When a Sn-for-Bi substitution (Sn_Bi) in FeBi2HfO6 [P2_1/c] (sublattice concentration 1/8) is calculated with r²SCAN+rVV10, the total spin moment per cell is 17 Bohr magnetons and the largest atomic spin magnetic moment is 3.752 Bohr magnetons.

When the neutral H interstitial (H_i) in In2Ga4P3As3 [P-4m2] (24 atoms/cell) is calculated with GGA-PBEsol (remark: doubtful: the moment doesn't fit the electron count, so bands are partly filled on this k-mesh), the total spin moment per cell is 0.842 Bohr magnetons and the largest atomic spin magnetic moment is 0.152 Bohr magnetons.

When the neutral Na vacancy (V_Na) (site 2 of 2) in Na2BiInSe4 [P2/m] (32 atoms/cell) is calculated with Hartree-Fock (remark: doubtful), the total spin moment per cell is 0.000 Bohr magnetons and the largest atomic spin magnetic moment is 0.000 Bohr magnetons.

We ran TASK on H substituting for O (site 3 of 4) in Sr2GeO4 [P21/c] (1 in 16) and found that its total spin moment per cell is 0.999 Bohr magnetons and its largest atomic spin magnetic moment is 0.252 Bohr magnetons.